Simulation summary

amorphous HfO₂ surface at a coverage of 6.7 OH per nm², reacted BuPO3H2 (split into C4H10O3P (on Hf) and H (on O)), coverage 0.42 per nm² by r2SCAN on r2SCAN+rVV10 geometries (remark: one small patch, and a learned potential made the glass; other products may be lower) -> adsorbate-induced VL shift vs. the surface before adsorption 0.07 eV